At the HSE06 hybrid DFT level, CuC2N3 (Pnma) shows a calculated bandgap energy of 4.1 eV.